Cd2SeTe2Zn (space group I-4m2), +3.6% [001]/[100] shear strain; Stillinger-Weber (force field) (remark: without LO-TO splitting); ω_max(Γ) 266 cm-1
AsNY2 (space group P4/mmm), at 5 GPa; DFT-PBEsol (remark: without LO-TO splitting); ω_max(Γ) 314 cm-1
B19 TiPt (space group Pmma), +2.25% shear strain between [100] and [010]; PET-OMat-S (machine-learned potential) (remark: without LO-TO splitting); ω_max(Γ) 238 cm-1
BeCdO2 (space group I-42d), at 4.5 GPa; DFT-PBEsol (remark: without LO-TO splitting); ω_max(Γ) 734 cm-1
gamma titanium aluminide; rev-vdW-DF2 (remark: without LO-TO splitting); ω_max(Γ) 305 cm-1
RbLaS2 (rubidium lanthanum sulfide) (space group R-3m); PET-OMAD-S (machine-learned potential) (remark: without LO-TO splitting); ω_max(Γ) 202 cm-1
cerium dicarbide (space group I4/mmm); DFT-r2SCAN (remark: without LO-TO splitting); ω_max(Γ) 1570 cm-1
Ta-Pd-Ni compound TaPd2Ni (space group P4/mmm), -1.2% (001) biaxial strain; DFT-HSE06 (remark: without LO-TO splitting); ω_max(Γ) 238 cm-1
CaPd2Zn2 (space group I4/mmm); DFT-r2SCAN (remark: without LO-TO splitting); ω_max(Γ) 192 cm-1
HgInSe (mercury indium selenide) (space group P-6m2); DFT-r2SCAN (remark: without LO-TO splitting); ω_max(Γ) 213 cm-1
Sc-Ni-Au compound ScNi4Au (space group F-43m), +2.4% uniaxial deformation along [111]; PET-MAD-S 1.6 (machine-learned potential) (remark: without LO-TO splitting); ω_max(Γ) 362 cm-1
Zr-Ti-Au compound Zr2TiAu (space group P4/mmm), -1.6% (100) biaxial strain; DFT-HSE06 (remark: without LO-TO splitting); ω_max(Γ) 252 cm-1
Ni-Au-Ga compound Ni2AuGa (space group P4/mmm); HISS (remark: without LO-TO splitting); ω_max(Γ) 247 cm-1
LiAg3ZrSe4 (lithium silver zirconium selenide) (space group P-43m); SevenNet-l3i5+D3(BJ) (machine-learned potential) (remark: without LO-TO splitting); ω_max(Γ) 228 cm-1
Ba2GeO4 (space group I4/mmm), +1% uniaxial strain along [001]; DFT-HSE06 (remark: without LO-TO splitting); ω_max(Γ) 537 cm-1
Li-V-Co-Al compound LiVCoAl (space group F-43m), +1.2% (001) biaxial strain; DFT-r2SCAN (remark: without LO-TO splitting); ω_max(Γ) 529 cm-1